Compound & Case & Method & WBI of the Si–Ge bond to the leaving group & IAO charge on the central Si atom [e] & IAO partial charge of the leaving germanium atom [e] \\
\hline
second TS in the Si-Ge bond-breaking reaction of the SiGe model cluster Si(OH)$_{3}$-GeH$_{3}$ with NH$_{2}$O⁻(aq) & 3 further explicit waters, etchant at 1 mol/L, associative path; at this point: Si-Ge breaks & ωB97M-V/SMD//B3LYP-D4 & 0.34 & 1.80 & -0.30 \\
TS2 for the aqueous HO$_{2}$⁻ oxidation of the Si-Ge bond in the SiH$_{2}$(GeH$_{3}$)-GeH$_{3}$ cluster model of SiGe & 6 further explicit waters, etchant at 1 mol/L, multistep oxidation; at this point: Ge-O forms, Si-Ge breaks, O-O breaks and H transfer & ωB97M-V/SMD//B3LYP-D4 & 0.54 & 0.67 & 0.04 \\